First-principles data

Calculations on a (112̄0)-oriented film of CaNbB₄ (around 8 angstroms thick, outermost calcium swapped out for magnesium) with optB88-vdW yield a theoretical band gap of 0.0 eV. Calculations on Ta2Pd3 (I4/mmm) with hybrid DFT (HSE06) yield a theoretical band gap of 0.0 eV. Calculations on MgScPd₄Ga₂ (101̄0) (R3̄m) (3.8 Å thin film) with hybrid DFT (HSE06) yield a theoretical band gap of 0.0 eV. With hybrid DFT (HSE06), we obtain for TaNb2C2 (R-3m) a theoretical band gap of 0.0 eV. With hybrid DFT (HSE06), we obtain for the (11-20) surface of Cs2SnHgBr6 (R-3) (12.0 Å film) a theoretical band gap of 1.8 eV. Calculations on PtZn₈ (I4/mmm) with r2SCAN+D3(BJ)+SOC yield a theoretical band gap of 0.0 eV. With DFT-PBEsol, we obtain for CrRh (Cmmm) a theoretical band gap of 0.0 eV. Calculations on a (100)-oriented film of Au₆AgIn₂ (around 9 angstroms thick, outermost indium swapped out for copper) with DFT (r2SCAN) yield a theoretical band gap of 0.0 eV. Calculations on Ta₂NbW₂Mo₂ (Amm2) with HISS yield a theoretical band gap of 0.0 eV. Calculations on the (010) surface of FrCuAs (C2/m) (8.3 Å film) with DFT-PBEsol (remark: doubtful: so small a gap may close between the k-points) yield a theoretical band gap of 0.0 eV. With DFT-PBEsol, we obtain for Au₆AgBi₅In₄ (Fmmm) a theoretical band gap of 0.0 eV. With MS2, we obtain for Cs2TaBr4I2 (I4/mmm) a theoretical band gap of 0.0 eV. With r2SCAN+rVV10, we obtain for a 2D form of NbSe₂I₂ (C2/m) (2L) a theoretical band gap of 1.3 eV. With HSE03, we obtain for the (110) surface of Y3CoTe (P21/m) (13.8 Å film) a theoretical band gap of 0.0 eV. Calculations on K₂AgVSe₄ (Fddd) with r2SCAN+D3(BJ)-ATM yield a theoretical band gap of 1.2 eV. With DFT (r2SCAN), we obtain for Fe2Hf3Si4 (C2/m) a theoretical band gap of 0.0 eV. Calculations on a sheet of WMoSTe3 (P21/m) (1 layer) with mTASK yield a theoretical band gap of 1.4 eV. With DFT-PBEsol, we obtain for half-Heusler TaCoSn (110) (4.2 Å thin film) a theoretical band gap of 0.0 eV. With HSEsol, we obtain for Sc₄RhGa₃ (110) (P4/mmm) (9.3 Å thin film) a theoretical band gap of 0.0 eV. Calculations on CaPd₂Sn (Pmmn) with hybrid DFT (HSE06) yield a theoretical band gap of 0.0 eV. With HISS, we obtain for a (101̄0)-oriented film of TaCrGe (~12 Å thick, indexed on the ordered crystal's axes) a theoretical band gap of 0.0 eV. Calculations on YGa₃Al₂ (P3̄m1) with v2-sregTM yield a theoretical band gap of 0.0 eV. With hybrid DFT (HSE06), we obtain for YMoN₃ (Pmc2₁) a theoretical band gap of 2.0 eV. With DFT (LDA), we obtain for ZrTi2Fe2Cu (I4mm) a theoretical band gap of 0.0 eV.